First-principles data

crystal & system & functional & remark & vertical level above valence band of orthorhombic Hf0.5Zr0.5O2 (charge 0 to +1) [eV] & relaxation energy after the vertical transition (charge 0 to +1) [eV] & mass-weighted displacement ΔQ between the charge states (+1/0) [amu^½ Å] \\
\hline
interstitial-type H defect near the interface of an orthorhombic Hf₀.₅Zr₀.₅O₂(100) layer on non-crystalline SiO₂ & 4.1 Å into the orthorhombic Hf0.5Zr0.5O2 from interface 1, bonded to 1 O at charge +1, bonded to 1 Hf + 1 Zr at charge -1 & HSE06 & one site in one model; a metastable level; the H stays a proton, with its electrons on the stack's own atoms; this method missed its lab check; includes rebonding & 3.93 & 1.24 & 2.7 \\